{"formula": "rhombohedral CuLiNb2O6", "sg": "R3", "xc": "r2SCAN shifted to the HSE06 gap", "long-wavelength refractive index": 2.44, "electronic contribution to the dielectric constant": 5.97, "n(589 nm)": 2.71, "optical anisotropy Δn in the long-wavelength limit": 0.168, "birefringence at 589 nm": 0.243, "photon energy hν at the 1 per micron onset of direct absorption [eV]": 2.42}
{"formula": "cubic AgBiF6Fr2", "sg": "Fm-3m", "xc": "r2SCAN shifted to the HSE06 gap", "long-wavelength refractive index": 1.69, "electronic contribution to the dielectric constant": 2.85, "n(589 nm)": 1.71, "V-number": 37, "photon energy hν at the 1 per micron onset of direct absorption [eV]": 5.22, "calculated absorption threshold measured from the band-gap energy [eV]": 0.85}
{"formula": "monoclinic Cl2CoF2Na2", "sg": "C2/m", "xc": "r2SCAN+U shifted to the HSE06 gap", "long-wavelength refractive index": 1.59, "electronic contribution to the dielectric constant": 2.54, "n(589 nm)": 1.61, "optical anisotropy Δn in the long-wavelength limit": 0.072, "birefringence at 589 nm": 0.078, "V-number": 49}
{"formula": "cubic CoLiSnZr", "sg": "F-43m", "xc": "r2SCAN shifted to the HSE06 gap", "long-wavelength refractive index": 4.19, "electronic contribution to the dielectric constant": 17.5, "n(589 nm)": 6.07, "photon energy hν at the 1 per micron onset of direct absorption [eV]": 2.19, "calculated absorption threshold measured from the band-gap energy [eV]": 0.68, "photon energy hν at the 10 per micron onset of direct absorption [eV]": 2.23}
{"formula": "tetragonal ordered CsSr0.5Ca0.5Bi", "sg": "P-4m2", "xc": "r2SCAN shifted to the HSE06 gap + spin-orbit coupling", "long-wavelength refractive index": 2.63, "electronic contribution to the dielectric constant": 6.92, "n(589 nm)": 3.35, "optical anisotropy Δn in the long-wavelength limit": 0.002, "birefringence at 589 nm": 0.045, "photon energy hν at the 1 per micron onset of direct absorption [eV]": 1.50}
{"formula": "rhombohedral AgAsO8S2", "sg": "R-3", "xc": "r2SCAN shifted to the HSE06 gap", "long-wavelength refractive index": 1.92, "electronic contribution to the dielectric constant": 3.67, "n(589 nm)": 1.96, "optical anisotropy Δn in the long-wavelength limit": 0.027, "birefringence at 589 nm": 0.029, "V-number": 31}
{"formula": "MnGe2Br6", "sg": "C2/m", "xc": "r2SCAN+U+rVV10 shifted to the HSE06 gap", "long-wavelength refractive index": 2.29, "electronic contribution to the dielectric constant": 5.25, "n(589 nm)": 2.42, "optical anisotropy Δn in the long-wavelength limit": 0.095, "birefringence at 589 nm": 0.116, "V-number": 13}
{"formula": "monoclinic BiBr6Y", "sg": "C2", "xc": "r2SCAN shifted to the HSE06 gap + spin-orbit coupling", "long-wavelength refractive index": 2.11, "electronic contribution to the dielectric constant": 4.46, "n(589 nm)": 2.24, "optical anisotropy Δn in the long-wavelength limit": 0.061, "birefringence at 589 nm": 0.077, "V-number": 9.8}
{"formula": "trigonal Br6CaCsTl", "sg": "P312", "xc": "r2SCAN+rVV10 shifted to the HSE06 gap", "long-wavelength refractive index": 1.82, "electronic contribution to the dielectric constant": 3.32, "n(589 nm)": 1.92, "optical anisotropy Δn in the long-wavelength limit": 0.023, "birefringence at 589 nm": 0.048, "V-number": 8.8}
{"formula": "pyroxene-type FeGeO3", "xc": "r2SCAN+U shifted to the HSE06 gap", "long-wavelength refractive index": 1.92, "electronic contribution to the dielectric constant": 3.68, "n(589 nm)": 1.97, "optical anisotropy Δn in the long-wavelength limit": 0.039, "birefringence at 589 nm": 0.045, "photon energy hν at the 1 per micron onset of direct absorption [eV]": 3.38}
{"formula": "monoclinic AsBiBr2Ca4", "sg": "P2/m", "xc": "r2SCAN shifted to the HSE06 gap + spin-orbit coupling", "long-wavelength refractive index": 2.54, "electronic contribution to the dielectric constant": 6.45, "n(589 nm)": 2.87, "optical anisotropy Δn in the long-wavelength limit": 0.102, "birefringence at 589 nm": 0.287, "photon energy hν at the 1 per micron onset of direct absorption [eV]": 1.19}
{"formula": "monoclinic C10H12N6O", "sg": "C2/c", "xc": "r2SCAN+rVV10 shifted to the HSE06 gap", "long-wavelength refractive index": 1.79, "electronic contribution to the dielectric constant": 3.21, "n(589 nm)": 1.91, "optical anisotropy Δn in the long-wavelength limit": 0.458, "birefringence at 589 nm": 0.678, "photon energy hν at the 1 per micron onset of direct absorption [eV]": 3.12}
{"formula": "Cs3Te2OF10", "sg": "I4/mmm", "xc": "r2SCAN shifted to the HSE06 gap", "long-wavelength refractive index": 1.76, "electronic contribution to the dielectric constant": 3.08, "n(589 nm)": 2.11, "optical anisotropy Δn in the long-wavelength limit": 0.440, "birefringence at 589 nm": 1.363, "photon energy hν at the 1 per micron onset of direct absorption [eV]": 1.22}
{"formula": "RbInAl2Cl8", "sg": "R-3", "xc": "r2SCAN+rVV10 shifted to the HSE06 gap", "long-wavelength refractive index": 1.71, "electronic contribution to the dielectric constant": 2.94, "n(589 nm)": 1.75, "optical anisotropy Δn in the long-wavelength limit": 0.006, "birefringence at 589 nm": 0.006, "V-number": 32}
{"formula": "tetragonal Cu2F8KTb", "sg": "I422", "xc": "r2SCAN shifted to the HSE06 gap", "long-wavelength refractive index": 1.48, "electronic contribution to the dielectric constant": 2.19, "n(589 nm)": 1.49, "optical anisotropy Δn in the long-wavelength limit": 0.019, "birefringence at 589 nm": 0.021, "V-number": 83}
{"formula": "MgCdSe2", "sg": "Pmc21", "xc": "r2SCAN+rVV10 shifted to the HSE06 gap", "long-wavelength refractive index": 2.26, "electronic contribution to the dielectric constant": 5.11, "n(589 nm)": 2.40, "optical anisotropy Δn in the long-wavelength limit": 0.013, "birefringence at 589 nm": 0.013, "photon energy hν at the 1 per micron onset of direct absorption [eV]": 2.62}